Ti2ZnGa3 (R-3m) by WC -> DOS within ~0.2 eV of E_F 0.617 states/eV per atom
ZnMgBa₂Ge₂ (P4̄m2) by r2SCAN+SOC (remark: doubtful: it includes the strain energy of another functional's geometry) -> ΔH_mix relative to BaMgGe (P4/nmm) and BaZnGe (P4/nmm) 7.563 meV atom⁻¹
MgCu4P2 (P42/mnm), -2.4% biaxial strain in the (001) plane by DFT (PBEsol) (remark: without LO-TO splitting) -> maximum zone-center phonon frequency (no LO-TO splitting) 383 cm^-1
Ga₂InBAs₄ (R3m), biaxially strained by -2.4% in the (0001) plane, cell otherwise fixed by DFT (r2SCAN) -> minimum optical phonon frequency ω_min at the Γ point (imaginary modes negative) 40.21 cm^-1
Rh2PdSi2 (P4/mbm) by HISS -> DOS within ~0.2 eV of E_F 0.271 states/eV per atom
ScPt5Al2 (I4/mmm), on the lattice of YPt5Al2 by hybrid DFT (HSE06) -> calculated band gap 0.00 eV
BiAlNb₆ (Pm3̄), fixed Nb₆InBi cell by hybrid DFT (HSE06) -> calculated band gap 0.00 eV
BiAgSr (P6₃mc) by SevenNet-0 (machine-learned potential) (remark: without LO-TO splitting) -> maximum zone-center phonon frequency (no LO-TO splitting) 96 cm^-1
MgZn3S2Se2 (Pm) by hybrid DFT (HSE06) (remark: without LO-TO splitting) -> maximum zone-center phonon frequency (no LO-TO splitting) 345 cm^-1
Al₂InP₂As (I4̄m2) by PET-OMat-S (machine-learned potential) (remark: without LO-TO splitting) -> maximum zone-center phonon frequency (no LO-TO splitting) 412 cm^-1
Rh3IrAl4 (P4/mmm) by optB88-vdW -> calculated band gap 0.00 eV
AsPS3 (Pc) by PET-OMAD-S+D3(BJ) (machine-learned potential) (remark: doubtful: it relaxed to a cell whose proportions differ from the given one's by over 8%) -> bulk modulus K 28 GPa